PBEsol on HSE06 geometries predicts that S on O's site next to a vacancy of Zn in wurtzite ZnO (P63mc) (charge +1, spin 1/2, about C1 symmetry, nucleus: Zn with 3 O at 1.95 to 1.96 Å and 1 S at 2.42 Å, 2.42 Å from the atom with the most spin) (remark: the isotropic part lacks core polarization) has an isotropic hyperfine coupling constant of ⁶⁷Zn of -6.20 MHz and a ⁶⁷Zn anisotropic hyperfine constant b (A∥ = a + 2b) of 1.26 MHz.